DFT results

formula & case & method & pre-kick I-Si surface-attachment bond length [Å] & pre-recoil Bader charge Q$_B$ of the I that receives the kick [e] \\
\hline
Si(111), with one H on each top Si atom, then modified (H replaced by I: 2.6 per nm²) & recoil ejection of I from the surface, kick along the outward normal to the I atom, which has 1 I-Si bond to the surface and is outermost, 1.15 nm² cell at 0 K & DFT-r2SCAN & 2.48 & -0.52 \\